TlGa3O4Cl4 (space group Fmm2, orthorhombic); r2SCAN+D4; static dielectric constant κ 12.0
Ga2Se2Te (space group I4_1md, tetragonal), +1% [001] uniaxial strain; r2SCAN; static dielectric constant κ 8.8